Simulation summary

r2SCAN predicts that PbCsPO$_4$ [Pnma, no. 62] has a cell volume per atom of 18.3 Å3/atom.

r2SCAN predicts that InHfPt$_2$ [Fm-3m, no. 225] has a formation energy of -0.90 eV atom⁻¹.

r2SCAN+rVV10 predicts that Ag$_4$Sr$_3$I [R-3m, no. 166] has a magnetic moment per atom of 0.00 Bohr magnetons per atom.

r2SCAN predicts that In$_2$La$_6$C [Fm-3m, no. 225] has a calculated band gap of 0.00 eV.

HSE06 gives Ga$_2$MgGe$_2$O$_8$ [P2$_1$/c, no. 14] a magnetic moment per atom of 0.00 Bohr magnetons per atom.

r2SCAN, of the electrons alone, at long wavelengths gives Nb$_2$O$_5$ [C2, no. 5] a RI of 2.198 and a birefringence of 0.171. As measured, Nb2O5 (B, C2/c) has a refractive index of 2.64 (at 632.8 nm).

PBEsol gives RhLaSiH [P4/nmm, no. 129] a bulk resistivity at room temperature of 40.0 micro-ohm cm.

rev-vdW-DF2 predicts that TlLiO [R-3m, no. 166] has a cell volume per atom of 15.7 Å3/atom.

PBEsol, Reuss's bound at 300 K gives PtAc [Pnma, no. 62] a Reuss lower bound on the bulk modulus at T = 300 K from GGA-PBEsol of 82 GPa.

PBEsol gives δ′-Ti$_2$N a magnetic moment per atom of 0.00 Bohr magnetons per atom.

a calculation of effective masses (r2SCAN on HSE06's structure, without spin-orbit coupling) gives GaSiS [R-3m, no. 166] a smallest principal effective mass of holes of 0.32 m_0, a splitting between the top two valence bands at the VBM of 0.00 eV, a closest approach in energy of the next band to the lowest conduction band in the vicinity of the CBM of 0.94 eV, a minimum splitting between the top two valence bands near the VBM of 0.00 eV, an energy of the lowest opposite-spin conduction state above the conduction band minimum of 0.00 eV and a splitting between the spin-up and spin-down valence band maxima of 0.00 eV.

r2SCAN predicts that BaSeO3 [Pnma] (no spin) has a cell volume per atom of 17.7 Å3/atom.